Calculated properties

When the (110) surface of ScAuAg (I4mm) (7.4 Å film) is calculated with r2SCAN, the average nearest-neighbour interatomic distance is 2.837 Å, the vertical distance between the film's topmost and bottommost nuclei is 5.024 Å and the minimum nearest-neighbour distance is 2.809 Å. When a thin (11-20)-oriented layer of yttrium platinum telluride Y2PtTe (film thickness ~10 Å, plane indexed on the ordered lattice, Pd replacing the outermost Pt atoms) is calculated with PBEsol, the average nearest-neighbour interatomic distance is 2.816 Å, the thickness between the outermost atoms is 8.623 Å and the separation between a replacement atom and the closest atom in the rest of the thin film is 2.787 Å. We ran PBEsol on hexagonal manganese iron silicide MnFeSi (10-10) (No. 189) (16.4 Å thick film) and found that its average nearest-neighbour interatomic distance is 2.333 Å, its vertical distance between the film's topmost and bottommost nuclei is 15.03 Å and its minimum nearest-neighbour distance is 2.245 Å. We ran HSE06 on the (100) facet of tetragonal barium aluminum sulfide (BaAl2S4) (No. 97) (3.8 Å thick film) and found that its average nearest-neighbour interatomic distance is 2.394 Å, its vertical distance between the film's topmost and bottommost nuclei is 2.209 Å and its minimum nearest-neighbour distance is 2.262 Å.